When Ti$_4$IrAl (C2/m, No. 12) is calculated with DFT (r2SCAN), the 3d-projected electron count per Ti site in the occupied bands is 2.9, the occupied Ti 3d band centre relative to E$_F$ is -1.61 eV, the 5d-projected electron count per Ir site in the occupied bands is 7.9, the occupied Ir 5d band centre relative to E$_F$ is -3.66 eV, the 3p-projected electron count per Al site in the occupied bands is 2.6 and the occupied Al 3p band centre relative to E$_F$ is -2.85 eV. We ran DFT (r2SCAN) on NpRu2RhB2 (Cmmm) and found that its 6d-projected electron count per Np site in the occupied bands is 2.4, its occupied Np 6d band centre relative to E$_F$ is -2.79 eV, its 5f-projected electron count per Np site in the occupied bands is 4.0, its occupied Np 5f band centre relative to E$_F$ is -0.99 eV, its 4d-projected electron count per Ru site in the occupied bands is 7.2 and its occupied Ru 4d band centre relative to E$_F$ is -2.85 eV. When Sc6IrBi2 (P-62m) is calculated with DFT (r2SCAN), the 6p-projected electron count per Bi site in the occupied bands is 4.0 and the occupied Bi 6p band centre relative to E$_F$ is -3.27 eV. We ran DFT (r2SCAN) on ScZr$_3$Co$_2$ (Pmc2$_1$, No. 26) and found that its 3d-projected electron count per Sc site in the occupied bands is 1.8, its occupied Sc 3d band centre relative to E$_F$ is -1.55 eV, its 4d-projected electron count per Zr site in the occupied bands is 3.2, its occupied Zr 4d band centre relative to E$_F$ is -1.80 eV, its 3d-projected electron count per Co site in the occupied bands is 7.9 and its occupied Co 3d band centre relative to E$_F$ is -2.10 eV.